Computed values

PBE+D3(BJ) gives ordered Si0.75Ge0.25O2 in C2, monoclinic (remark: doubtful: it includes the strain energy of another functional's geometry) a mixing energy relative to GeO2 and SiO2 in the P41212 structure of 6.054 meV atom⁻¹.